First-principles data

crystal  symmetry  method  formation energy [eV/atom]  experimental value
TlIn$_3$S$_5$  C2/m  r²SCAN  -0.74  -
GeVF$_4$  Pmn2$_1$  r²SCAN+U  -2.44  -
Li$_6$UO$_6$  R$\bar{3}$m  r²SCAN  -2.57  -
Bi$_{14}$O$_{16}$(SO$_2$)(SO$_4$)$_4$  C2  r²SCAN  -1.39  -
K$_2$PbBe$_2$F$_8$  R$\bar{3}$m  r²SCAN  -3.21  -
IrO(PO$_4$)  C2/c  r²SCAN  -1.50  -
Sr$_4$SbAsO  I4mm  r²SCAN+rVV10  -1.86  -
Cr$_8$O$_{21}$  P$\bar{1}$  r²SCAN+U  -1.69  formation enthalpy = -4743.6 kJ/mol (298 K)
Sr$_3$P$_3$N$_7$  P2/c  r²SCAN  -1.17  -
SrSc2S4  Pnma  r²SCAN  -2.31  -
black dioptase (CuSiO$_3$)  R$\bar{3}$  r²SCAN  -2.07  -
Ba$_2$MgH$_6$  P$\bar{3}$m1  r²SCAN  -0.57  -
KSmS2  R-3m  r²SCAN+rVV10  -2.18  -
Na3OsO4(OH)2  P21/m  r²SCAN  -1.46  -
Sr$_2$ZnP$_2$  Cmc2$_1$  r²SCAN+rVV10  -1.12  -
Cu$_2$MgGeTe$_4$  I$\bar{4}$2m  r²SCAN+rVV10  -0.31  -
NaCrSi$_2$O$_6$  C2/c  r²SCAN+U  -2.83  -
ordered Sn$_{0.75}$Ge$_{0.25}$Te  R3m  r²SCAN+rVV10  -0.21  -
ZnMnF6  R-3  r²SCAN+U  -2.58  -
LaInO$_3$  P6$_3$cm  r²SCAN  -2.77  -
CsMgSb  P4/nmm  r²SCAN+rVV10  -0.76  -
LiLa4NiO8  Cmmm  r²SCAN+U  -3.16  -
Sc$_4$Zr$_3$O$_{12}$  P1  r²SCAN  -3.78  -
LiAl(CN$_2$)$_2$  Pbcn  r²SCAN  -0.65  -